Simulation summary

## ordered In0.125Al0.875As (F-43m, no. 216)
r2SCAN meta-GGA results
ΔEf: -0.59 eV/atom

## Ba3CrO6 (Cmc2_1, no. 36)
r2SCAN meta-GGA results
electronic part of the relative permittivity (εel): 3.99
frequency of the lowest-lying optic mode at the zone centre: 36 cm-1
maximum zone-center phonon frequency with LO-TO splitting: 930 cm-1
frequency of the softest polar mode: 58 cm-1
static birefringence Δn(0): 0.801

## NbW3Mo2 (Imma, no. 74), (0 0 1)-oriented surface
r2SCAN meta-GGA results
WF: 4.62 eV

## CsAsOF4 (P2_1/c, no. 14), (0 0 1)-oriented surface
r2SCAN+rVV10 results
IP: 7.01 eV

## SrCaLaBiO6 (Pc, no. 7)
r2SCAN meta-GGA results
B0: 119 GPa

## Th6PtC4 (Cmcm, no. 63)
r2SCAN+rVV10 results
remark: without scattering by electrons; metallic, and in good metals electrons carry most of the heat; the lattice part leaves out scattering by electrons, so may be too high
BTE-calculated LTC along the a axis at room temperature using r2SCAN: 4.67 W/(m·K)
r2SCAN lattice thermal conductivity κL in the b direction at room temperature from the phonon Boltzmann equation: 2.62 W/(m·K)
c-axis κ_lat at room temperature from first-principles Boltzmann transport (r²SCAN): 2.28 W/(m·K)
direction-averaged phonon thermal conductivity of the isotopically pure crystal at room temperature from the Boltzmann transport equation with r2SCAN: 3.19 W/(m·K)
phonon thermal conductivity κph in the direction where it is highest, from the Boltzmann equation with r2SCAN at room temperature: 4.67 W/(m·K)

## Tl2Sb3Te6 (C2/m, no. 12)
r2SCAN+rVV10, from the Fermi surface results
direction-averaged plasma frequency: 2.59 eV

## alpha-Hf2O(PO4)2 (C2/m)
r2SCAN+rVV10 results
shear elastic modulus: 56 GPa
elastic modulus (E): 138 GPa

## FeSi-type ruthenium monosilicide (P2_13, no. 198), (1 1 0)-oriented surface
r2SCAN meta-GGA results
surface energy γ: 2.38 J/m2

## In3VO6 (R-3, no. 148)
r2SCAN meta-GGA results
calculated density: 6.59 g/cm3
energy above the lowest-energy combination of other phases: 38 meV atom⁻¹
cohesive energy of the solid: 4.90 eV/atom

## ZrSeS2 (P21/m)
HSE06 with spin-orbit coupling where it matters, averaged at 300 K, over all directions results
HSE06 mean hole effective mass mh*: 0.48 mₑ

## layered perovskite strontium pyroniobate (Cmc2_1, no. 36), carriers: electrons
HSE06 without spin-orbit coupling, over all directions results
average electron effective mass: 1.21 mₑ

## MgZr5N6 (C2/m, no. 12)
r2SCAN meta-GGA results
shear elastic modulus: 164 GPa
elastic modulus (E): 403 GPa

## Cu2NiSiO5 (C2/m, no. 12)
Boltzmann equation in r2SCAN+U results
remark: without scattering by spins
lattice thermal conductivity anisotropy κ_max/κ_min at room temperature (r2SCAN+U, BTE): 2.50
minimum over directions of the lattice thermal conductivity κl at room temperature from Boltzmann transport using r2SCAN with a Hubbard U correction: 4.40 W/(m·K)
average lattice thermal conductivity at room temperature from the Boltzmann transport equation with r2SCAN+U: 7.07 W/(m·K)

## Al2Se5 (C2/m, no. 12)
r2SCAN with independent particles and HSE06's gap results
spread in the absorption edge across light polarizations: 0.51 eV
ε∞ (IPA): 8.75
theoretical maximum solar cell efficiency for a film 500 nm thick: 11.6 %
abs. coeff. (589 nm): 0.00 per μm

## Al2Ge2O7 (C2/c, no. 15)
r2SCAN meta-GGA results
proportion of the positive part of the thermal expansion coefficient α at room temperature cancelled by phonons with Grüneisen parameter γ < 0, from the r2SCAN functional: 20 %
mean linear thermal expansion coefficient at room temperature within the full quasi-harmonic approximation (r2SCAN): 2.5 ppm/°C

## Zr6CoBi2 (P-62m, no. 189)
Eliashberg theory (on r2SCAN's linear response, with PBEsol's spin-orbit correction) results
λ × mean-squared phonon energy from r2SCAN (SOC correction included, if any): 120 meV²
logarithmic average phonon frequency ω_log in r2SCAN, including any spin-orbit correction: 12.8 meV

## Sc2SnTe4 (C2/m), temperature: 300
Boltzmann equation in the hybrid HSE06 results
mode-averaged relative phonon linewidth ⟨Γ/ω⟩ (HSE06 + BTE, 300 K): 3.86 %
proportion of lattice thermal conductivity due to interband phonon tunnelling at room temperature (Boltzmann transport, HSE06): 12.21 %

## gallium(II) sulfide (R-3m, no. 166)
DD-r2SCANH with spin-orbit coupling results
DD-r²SCANH Eg(min. direct) − Eg(fundamental): 0.20 eV

## WMo2MnB4 (Imm2, no. 44)
r2SCAN meta-GGA results
ΔEf: -0.47 eV/atom

## Al2BiAs (P-4m2)
HSE06 hybrid DFT results
calculated direct band gap: 0.79 eV
calculated band-gap energy (incl. SOC): 0.26 eV

## MoPt2 (Immm, no. 71)
linear response in PBEsol results
λ: 0.46

## barium zincate (P3_121, no. 152), (01-12)-oriented surface
r2SCAN+rVV10 results
IP: 4.51 eV

## Ba3ZnO4 (Pnma)
r2SCAN with the gap of HSE06, with independent particles results
extinction coefficient k of the film at 248 nm: 0.28
thin-film refractive index (n) at λ = 248 nm: 2.16